First-principles data

We ran DFT (PBEsol) on CoIn2Li3O6 [No. 12] and found that its incompressibility is 113 GPa.
We ran DFT-LDA on a neutral H interstitial in Hg4STe3 [Pmm2] (32-atom cell, from the pure elements) (remark: doubtful: it includes the strain energy of another functional's geometry) and found that its defect formation enthalpy ΔH_f is 0.7 eV.
When Bi substituting for Ge in Ge3N4 [I-43d] (8.33% Bi) is calculated with DFT-LDA (remark: doubtful), the total magnetization of the cell is 0.110 Bohr magnetons and the largest on-site spin moment is 0.019 Bohr magnetons.
We ran r2SCAN meta-GGA on zinc-blende GaP(110) [No. 216] (17.5 Å film) and found that its calculated E_gap is 1.3 eV. When GaP (F-43m) is measured, the band gap is 2.25 eV (p-type).
When Ge2Sc2SeTe4(010) [No. 8] (11.5 Å film) is calculated with WC, the ionization energy is 4.9 eV.
We ran DFT (PBE) on Al substituting for Cd in Cd2Sn2AsP3 [C2] (1 in 8) (remark: doubtful) and found that its substitution energy E_sub is -0.2 eV.
When Ag4PtIr3 [No. 187] is calculated with DFT (PBE), the E_form is 0.3 eV atom⁻¹.
When Ni2RuSi6(10-10) [No. 164] (6.7 Å film) is calculated with DFT (PBEsol), the surface energy is 1.6 J/m².